DFT results

Within r2SCAN+rVV10, GdPSe3S [P-1] is found to have a S 3p electron count per atom (filled states) of 4.5 and an occupied S 3p band centre relative to the VBM of -2.88 eV. Zr2CoPdZn [P21/m] was studied in r2SCAN, where its Zr 4d electron count per atom (filled states) equals 3.1, its mean energy of the filled zirconium 4d states measured from the Fermi level equals -2.25 eV, its Co 3d electron count per atom (filled states) equals 7.9, its mean energy of the filled cobalt 3d states measured from the Fermi level equals -1.84 eV, its Pd 4d electron count per atom (filled states) equals 9.3 and its mean energy of the filled palladium 4d states measured from the Fermi level equals -3.89 eV. Within r2SCAN+U, AcAlPuO6 [P312] is found to have a Pu 6d electron count per atom (filled states) of 1.5, an occupied Pu 6d band centre relative to the VBM of -3.83 eV, a Pu 5f electron count per atom (filled states) of 4.7, an occupied Pu 5f band centre relative to the VBM of -1.96 eV, an O 2p electron count per atom (filled states) of 4.7 and an occupied O 2p band centre relative to the VBM of -2.66 eV. Within r2SCAN+rVV10, Pd2VTe6 [Pnnm] is found to have a Te 5p electron count per atom (filled states) of 4.2 and a mean energy of the filled tellurium 5p states measured from the Fermi level of -3.22 eV. U2Rh3Si5 [Ibam] was studied in r2SCAN, where its Si 3p electron count per atom (filled states) equals 2.6 and its mean energy of the filled silicon 3p states measured from the Fermi level equals -3.93 eV. Within r2SCAN+rVV10, C17H17ClN2O [P-1] is found to have a C 2p electron count per atom (filled states) of 2.8, an occupied C 2p band centre relative to the VBM of -5.14 eV, a H 1s electron count per atom (filled states) of 0.7, an occupied H 1s band centre relative to the VBM of -5.60 eV, an O 2p electron count per atom (filled states) of 4.7 and an occupied O 2p band centre relative to the VBM of -3.36 eV. Mg6ZnAl2 [P-62m] was studied in r2SCAN, where its Zn 3d electron count per atom (filled states) equals 10, its mean energy of the filled zinc 3d states measured from the Fermi level equals -7.62 eV, its Al 3p electron count per atom (filled states) equals 3.4 and its mean energy of the filled aluminum 3p states measured from the Fermi level equals -2.66 eV. Within r2SCAN+rVV10, Y5Te4Se [I4/mmm] is found to have an Y 4d electron count per atom (filled states) of 2.2, a mean energy of the filled yttrium 4d states measured from the Fermi level of -3.23 eV, a Te 5s electron count per atom (filled states) of 1.6, a mean energy of the filled tellurium 5s states measured from the Fermi level of -12.70 eV, a Te 5p electron count per atom (filled states) of 4.5 and a mean energy of the filled tellurium 5p states measured from the Fermi level of -4.37 eV. Within r2SCAN, KHSi2O5 [Pnma] is found to have a K 3p electron count per atom (filled states) of 6.0, an occupied K 3p band centre relative to the VBM of -10.70 eV, a H 1s electron count per atom (filled states) of 0.4, an occupied H 1s band centre relative to the VBM of -5.77 eV, a Si 3p electron count per atom (filled states) of 0.9 and an occupied Si 3p band centre relative to the VBM of -4.38 eV. CsYbCl3 [Pm-3m] was studied in r2SCAN+rVV10, where its Cs 5p electron count per atom (filled states) equals 5.9, its occupied Cs 5p band centre relative to the VBM equals -10.88 eV, its Yb 5d electron count per atom (filled states) equals 1.0, its occupied Yb 5d band centre relative to the VBM equals -6.41 eV, its Yb 4f electron count per atom (filled states) equals 13.9 and its occupied Yb 4f band centre relative to the VBM equals -0.10 eV. Within r2SCAN+rVV10, C12H8MoN2O4Zn [P21/m] is found to have a N 2p electron count per atom (filled states) of 3.6, an occupied N 2p band centre relative to the VBM of -4.49 eV, a H 1s electron count per atom (filled states) of 0.7, an occupied H 1s band centre relative to the VBM of -5.85 eV, a Zn 3d electron count per atom (filled states) of 9.9 and an occupied Zn 3d band centre relative to the VBM of -4.31 eV. Within r2SCAN+rVV10, K2CaGeCl6 [R3] is found to have a K 3p electron count per atom (filled states) of 6.0, an occupied K 3p band centre relative to the VBM of -12.33 eV, a Ge 4s electron count per atom (filled states) of 2.0, an occupied Ge 4s band centre relative to the VBM of -5.38 eV, a Ge 4p electron count per atom (filled states) of 1.5 and a Cl 3p electron count per atom (filled states) of 5.6.